DFT results

crystal & symmetry & theory & remark & bulk modulus B [GPa] \\
\hline
Cu₂AgNi₃O₆ & No. 12 & r²SCAN & doubtful: the cell is unstable against strain in DFT & 177 \\